Calculated properties

Task: estimate the r²SCAN+rVV10 result for sodium cerium tin chloride (Na2CeSnCl8) (space group P2/m).
Answer: magnetization M 0.12 μB/atom

Q: What does r²SCAN give for intermetallic La2Cu4ZnGa3 (space group P-4m2)?
A: The C11 is 155 GPa, the C12 is 41.1 GPa, the C13 is 78.0 GPa, the C33 is 111 GPa, the C44 is 29.4 GPa and the C66 is 16.9 GPa.

Q: What does r²SCAN give for Sr6N3H2I (space group P-3m1)?
A: The electron effective mass is 0.96 m₀.

Q: What does r²SCAN give for Sc3O3Se (space group R-3)?
A: The electric field gradient Vzz at Sc is 1.80 ×10²¹ V/m², the η of the EFG at Sc is 0.54, the unsigned quadrupole coupling constant (QCC) of Sc is 9.60 MHz, the highest ν_NQR(Sc) is 2.00 MHz, the electric field gradient Vzz at O is -1.77 ×10²¹ V/m² and the η of the EFG at O is 0.48.